double perovskite La2MgGeO6, substitutional C on the O site (CO), 16.7% C / DD-RSH-CAM / theoretical gap between filled and empty levels 2.013 eV / net spin moment of the cell 2 μB / largest spin moment on one atom 1.073 μB
InAl2PSb2 in P3m1, neutral Al-on-Sb antisite (next to 1 Al and 3 In), 54-atom cell / MS1 / theoretical gap between filled and empty levels 0.000 eV
B4P2AsSb in P-4m2, neutral As vacancy, 32-atom cell / HISS (remark: doubtful: the moment doesn't fit the electron count, so bands are partly filled on this k-mesh) / theoretical gap between filled and empty levels 0.000 eV / net spin moment of the cell 1.5 μB / largest spin moment on one atom 0.160 μB
cubic Co3O4, neutral Li interstitial (Li_i), 28-atom cell / r²SCAN (remark: doubtful: the cell isn't fully relaxed) / theoretical gap between filled and empty levels 0.000 eV